Calculated properties

Calculations on the point defect Zn_i in alpha-TeO2 in P4_12_12 with DD-RSH-CAM yield a r_min(Zn–O), charge state q = -2 of 1.91 Å.